DFT results

AgO$_{8}$ScW$_{2}$ in C2/c
functional: r2SCAN shifted to the HSE06 gap
long-wavelength limit of the optical refractive index n$_{∞}$: 2.25
electronic contribution to the dielectric constant: 5.04
real part of the complex refractive index at 589 nm: 2.33
long-wavelength refractive-index anisotropy: 0.155
optical birefringence at 589 nm: 0.183
constringence: 18

As$_{4}$GeSe$_{8}$ in F-43m
functional: r2SCAN+rVV10 shifted to the HSE06 gap
long-wavelength limit of the optical refractive index n$_{∞}$: 3.80
electronic contribution to the dielectric constant: 14.4
real part of the complex refractive index at 589 nm: 4.61
lowest photon energy with direct absorption coefficient α$_{dir}$ ≥ 1 μm⁻¹: 1.50 eV
theoretical offset of the absorption onset above the band gap: 0.61 eV
lowest photon energy with direct absorption coefficient α$_{dir}$ ≥ 10 μm⁻¹: 1.75 eV

Li$_{3}$Mn$_{3}$O$_{10}$Ti$_{2}$ in P-1
functional: r2SCAN+U shifted to the HSE06 gap
long-wavelength limit of the optical refractive index n$_{∞}$: 2.12
electronic contribution to the dielectric constant: 4.49
real part of the complex refractive index at 589 nm: 2.21
long-wavelength refractive-index anisotropy: 0.192
optical birefringence at 589 nm: 0.236
constringence: 14

Cl$_{4}$FNb in P-1
functional: r2SCAN+rVV10 shifted to the HSE06 gap
long-wavelength limit of the optical refractive index n$_{∞}$: 1.98
electronic contribution to the dielectric constant: 3.94
real part of the complex refractive index at 589 nm: 2.09
long-wavelength refractive-index anisotropy: 0.213
optical birefringence at 589 nm: 0.266
constringence: 12

Cl$_{7}$Li$_{3}$Mn$_{2}$ in Cmc2$_{1}$
functional: r2SCAN+U shifted to the HSE06 gap
long-wavelength limit of the optical refractive index n$_{∞}$: 1.76
electronic contribution to the dielectric constant: 3.09
real part of the complex refractive index at 589 nm: 1.79
long-wavelength refractive-index anisotropy: 0.006
optical birefringence at 589 nm: 0.007
constringence: 42

C8H8N2O2 in P-1
functional: r2SCAN+rVV10 shifted to the HSE06 gap
long-wavelength limit of the optical refractive index n$_{∞}$: 1.85
electronic contribution to the dielectric constant: 3.44
real part of the complex refractive index at 589 nm: 1.93
long-wavelength refractive-index anisotropy: 0.554
optical birefringence at 589 nm: 0.674
constringence: 14

C$_{12}$H$_{19}$Cl$_{3}$O$_{3}$Si$_{2}$ in P-1
functional: r2SCAN+rVV10 shifted to the HSE06 gap
long-wavelength limit of the optical refractive index n$_{∞}$: 1.70
electronic contribution to the dielectric constant: 2.87
real part of the complex refractive index at 589 nm: 1.73
long-wavelength refractive-index anisotropy: 0.173
optical birefringence at 589 nm: 0.195
constringence: 32

Pb2SbI in R-3m
functional: r2SCAN+rVV10 shifted to the HSE06 gap
long-wavelength limit of the optical refractive index n$_{∞}$: 4.66
electronic contribution to the dielectric constant: 21.7
real part of the complex refractive index at 589 nm: 5.36
long-wavelength refractive-index anisotropy: 0.835
optical birefringence at 589 nm: 0.365
lowest photon energy with direct absorption coefficient α$_{dir}$ ≥ 1 μm⁻¹: 0.62 eV

Mg4SnSi in P4/mmm
functional: r2SCAN shifted to the HSE06 gap
long-wavelength limit of the optical refractive index n$_{∞}$: 3.78
electronic contribution to the dielectric constant: 14.3
real part of the complex refractive index at 589 nm: 5.19
long-wavelength refractive-index anisotropy: 0.065
optical birefringence at 589 nm: 0.200
lowest photon energy with direct absorption coefficient α$_{dir}$ ≥ 1 μm⁻¹: 1.87 eV

K$_{2}$CoCl$_{4}$ (potassium tetrachlorocobaltate) in P2$_{1}$/m
functional: r2SCAN+U+rVV10 shifted to the HSE06 gap
long-wavelength limit of the optical refractive index n$_{∞}$: 1.63
electronic contribution to the dielectric constant: 2.64
real part of the complex refractive index at 589 nm: 1.65
long-wavelength refractive-index anisotropy: 0.012
optical birefringence at 589 nm: 0.012
constringence: 42

FeGe$_{2}$O$_{6}$Zn in P2$_{1}$/c
functional: r2SCAN+U shifted to the HSE06 gap
long-wavelength limit of the optical refractive index n$_{∞}$: 1.88
electronic contribution to the dielectric constant: 3.52
real part of the complex refractive index at 589 nm: 1.92
long-wavelength refractive-index anisotropy: 0.032
optical birefringence at 589 nm: 0.033
lowest photon energy with direct absorption coefficient α$_{dir}$ ≥ 1 μm⁻¹: 3.79 eV

InNa$_{3}$O$_{6}$Sc$_{2}$ in C2/m
functional: r2SCAN shifted to the HSE06 gap
long-wavelength limit of the optical refractive index n$_{∞}$: 1.85
electronic contribution to the dielectric constant: 3.43
real part of the complex refractive index at 589 nm: 1.89
long-wavelength refractive-index anisotropy: 0.098
optical birefringence at 589 nm: 0.106
constringence: 36